Simulation summary

We ran DFT (r2SCAN) on PbB4O7 (lead tetraborate) in Pmn2_1 and found that its average Bader volume of Pb is 18.9 Å3, its average Bader volume of B is 1.2 Å3 and its average Bader volume of O is 11.3 Å3.

When Fe3Pd2Pt in Cmmm is calculated with DFT (r2SCAN), the average Bader volume of Fe is 10.7 Å3, the average Bader volume of Pd is 15.9 Å3 and the average Bader volume of Pt is 18.5 Å3.

We ran DFT (r2SCAN) on Y2Ir3Cu in R-3m and found that its average Bader volume of Y is 14.1 Å3, its average Bader volume of Ir is 21.1 Å3 and its average Bader volume of Cu is 12.7 Å3.

We ran r2SCAN+rVV10 on Ti2SeS3 in Pm and found that its average Bader volume of Ti is 8.9 Å3, its average Bader volume of Se is 27.4 Å3 and its average Bader volume of S is 25.1 Å3.

When BiF3 (bismuth trifluoride) in Cmcm is calculated with DFT (r2SCAN), the average Bader volume of Bi is 15.8 Å3 and the average Bader volume of F is 12.9 Å3.

When RbAg3ZrS4 in P-43m is calculated with r2SCAN+rVV10, the average Bader volume of Rb is 30.0 Å3, the average Bader volume of Ag is 25.7 Å3, the average Bader volume of Zr is 13.7 Å3 and the average Bader volume of S is 31.8 Å3.

When Ag5(AsO4)Se in P4/nmm is calculated with DFT (r2SCAN), the average Bader volume of Ag is 19.4 Å3, the average Bader volume of As is 7.4 Å3, the average Bader volume of O is 13.0 Å3 and the average Bader volume of Se is 23.3 Å3.

We ran DFT (r2SCAN) on CaZn in Pnma and found that its average Bader volume of Ca is 17.0 Å3 and its average Bader volume of Zn is 35.6 Å3.

We ran DFT (r2SCAN) on Zn3SnF8 in Cm and found that its average Bader volume of Zn is 9.9 Å3, its average Bader volume of Sn is 25.0 Å3 and its average Bader volume of F is 15.7 Å3.

We ran DFT (r2SCAN) on Y2Rh5SnB2 in P4/mbm and found that its average Bader volume of Y is 13.2 Å3, its average Bader volume of Rh is 17.4 Å3, its average Bader volume of Sn is 17.8 Å3 and its average Bader volume of B is 8.3 Å3.

We ran DFT (r2SCAN) on Sc12Co6Zn in Im-3 and found that its average Bader volume of Sc is 13.9 Å3, its average Bader volume of Co is 23.8 Å3 and its average Bader volume of Zn is 36.3 Å3.

When BaSr3As3 in P2_13 is calculated with r2SCAN+rVV10, the average Bader volume of Ba is 27.6 Å3, the average Bader volume of Sr is 20.7 Å3 and the average Bader volume of As is 42.5 Å3.

When CaGeS2 in Pmn2_1 is calculated with DFT (r2SCAN), the average Bader volume of Ca is 13.2 Å3, the average Bader volume of Ge is 18.2 Å3 and the average Bader volume of S is 28.6 Å3.

We ran DFT (r2SCAN) on Pb2VO2F5 in P-1 and found that its average Bader volume of Pb is 20.5 Å3, its average Bader volume of V is 6.5 Å3, its average Bader volume of O is 15.2 Å3 and its average Bader volume of F is 13.3 Å3.

We ran DFT (r2SCAN) on Pt2CuGe in Cmcm and found that its average Bader volume of Pt is 18.7 Å3, its average Bader volume of Cu is 10.7 Å3 and its average Bader volume of Ge is 12.5 Å3.

When NbTcO4 in I41md is calculated with DFT (r2SCAN), the average Bader volume of Nb is 9.4 Å3, the average Bader volume of Tc is 10.9 Å3 and the average Bader volume of O is 11.9 Å3.

When C15H10Cl4N2O5 in P-1 is calculated with r2SCAN+rVV10, the average Bader volume of C is 8.7 Å3, the average Bader volume of H is 4.2 Å3, the average Bader volume of O is 17.5 Å3, the average Bader volume of N is 13.7 Å3 and the average Bader volume of Cl is 28.9 Å3.

We ran DFT (r2SCAN) on Sr2Ni2Zn3 in C2/m and found that its average Bader volume of Sr is 20.4 Å3, its average Bader volume of Ni is 19.3 Å3 and its average Bader volume of Zn is 20.1 Å3.

When MgTi3V5O16 in P1 is calculated with r2SCAN+U, the average Bader volume of Mg is 4.6 Å3, the average Bader volume of Ti is 7.0 Å3, the average Bader volume of V is 7.4 Å3 and the average Bader volume of O is 13.0 Å3.

We ran DFT (r2SCAN) on RbKSi2O5 in P2_1/c and found that its average Bader volume of Rb is 28.1 Å3, its average Bader volume of K is 19.5 Å3, its average Bader volume of Si is 2.8 Å3 and its average Bader volume of O is 18.3 Å3.

When Ra2SrTeO6 in Fm-3m is calculated with DFT (r2SCAN), the average Bader volume of Ra is 26.9 Å3, the average Bader volume of Sr is 15.2 Å3, the average Bader volume of Te is 8.4 Å3 and the average Bader volume of O is 14.5 Å3.

When RbPbIrBr6 in P-31c is calculated with r2SCAN+rVV10, the average Bader volume of Rb is 29.1 Å3, the average Bader volume of Pb is 26.6 Å3, the average Bader volume of Ir is 16.5 Å3 and the average Bader volume of Br is 39.0 Å3.

We ran DFT (r2SCAN) on Hf2Ag3In2 in C2/m and found that its average Bader volume of Hf is 18.8 Å3, its average Bader volume of Ag is 19.2 Å3 and its average Bader volume of In is 21.5 Å3.

We ran DFT (r2SCAN) on Y2Mg3Au9 in C222 and found that its average Bader volume of Y is 15.3 Å3, its average Bader volume of Mg is 5.7 Å3 and its average Bader volume of Au is 24.4 Å3.

When Pd2Zn in P2/m is calculated with DFT (r2SCAN), the average Bader volume of Pd is 15.9 Å3 and the average Bader volume of Zn is 11.1 Å3.

When C14H19NO5S in P2_1 is calculated with r2SCAN+rVV10, the average Bader volume of C is 9.3 Å3, the average Bader volume of H is 6.6 Å3, the average Bader volume of O is 16.3 Å3, the average Bader volume of N is 13.4 Å3 and the average Bader volume of S is 4.3 Å3.

We ran DFT (r2SCAN) on AgMn3Sn2S8 in R3m and found that its average Bader volume of Ag is 21.4 Å3, its average Bader volume of Mn is 11.0 Å3, its average Bader volume of Sn is 17.9 Å3 and its average Bader volume of S is 25.7 Å3.

When Ba3Bi2Se6 in C2/m is calculated with r2SCAN+rVV10, the average Bader volume of Ba is 27.9 Å3, the average Bader volume of Bi is 25.4 Å3 and the average Bader volume of Se is 37.8 Å3.

When La3YbO4Se3 in Amm2 is calculated with DFT (r2SCAN), the average Bader volume of La is 19.9 Å3, the average Bader volume of Yb is 13.9 Å3, the average Bader volume of O is 14.2 Å3 and the average Bader volume of Se is 30.9 Å3.

When RbCoScS3 in P2_1/m is calculated with DFT (r2SCAN), the average Bader volume of Rb is 27.3 Å3, the average Bader volume of Co is 12.0 Å3, the average Bader volume of Sc is 10.2 Å3 and the average Bader volume of S is 30.4 Å3.

We ran r2SCAN+rVV10 on Y4MgTe5 in I4/m and found that its average Bader volume of Y is 17.4 Å3, its average Bader volume of Mg is 7.0 Å3 and its average Bader volume of Te is 41.5 Å3.

We ran r2SCAN+rVV10 on KBiP2S7 in P2_1/c and found that its average Bader volume of K is 21.7 Å3, its average Bader volume of Bi is 21.0 Å3, its average Bader volume of P is 10.2 Å3 and its average Bader volume of S is 29.0 Å3.